DFT results

| Compound | Space group | Functional | Theoretical E_g [eV] |
|---|---|---|---|
| CoMgO6Ti2 | R3 | RPBE | 0.5 |